First-principles data

crystal; space group; case; method; remark; result
hexagonal Sb2Te; P-3m1; +3% uniaxial strain along [11-20]; r2SCAN; -; density of states within about 0.2 eV of the Fermi level 0.072 states/eV per atom
Cu₂MoO₄; Fd3̄m, No. 227; -; r2SCAN; -; mean electron effective mass 1.24 m_e
Sm₂Fe₆Si₃; Amm2, No. 38; -; PBE; -; "lattice constant a 4.079 Å; lattice constant b 12.01 Å; lattice constant c 6.960 Å"
Pb₅HgS₃Te₃; P3m1, No. 156; -; HSE06; -; "onset of strong absorption (10 per μm) 1.344 eV; reflectance at 589 nm 50.38 %; refractive index at 589 nm 5.045; extinction coefficient at 589 nm 2.033; refractive index at 193 nm 1.187; extinction coefficient at 193 nm 1.577"
La₄SiGeBr₄; P2/m, No. 10; +2.4% shear deformation between [100] and [010]; rev-vdW-DF2; doubtful: the gap is so narrow that the bands may be inverted; hole mass (harmonic mean over directions) 0.846 m_e
Fe4Pt4Ni; I4/mmm; -; HSE12s; -; calculated band gap 0.0 eV
C₄H₁₀Cl₂N₁₀Zn; C2/c, No. 15; (001)-plane biaxial strain: +3.6%; HSE06+D3; doubtful; hole mass (harmonic mean over directions) 7.590 m_e
SnGeSeTe; R3m, No. 160; -; rVV10; -; bulk modulus 35 GPa
Zr₂PdAuGa₄; Amm2, No. 38; -; MACE-MPA-0 (machine-learned potential); -; volume 17 Å³/atom
Rb₂TiBrCl₅; I4mm, No. 107; uniaxially strained by +2.25% along [110]; DD-r2SCANH; -; calculated smallest direct gap 4.618 eV
Zr₃Ga₃Al₂; Pmmm, No. 47; (100)-plane biaxial strain: +0.75%; PBEsol; -; volume 18 Å³/atom
Rb₂MgMnF₆; Fm3̄m, No. 225; ferromagnetic order; r2SCAN; -; volume 14 Å³/atom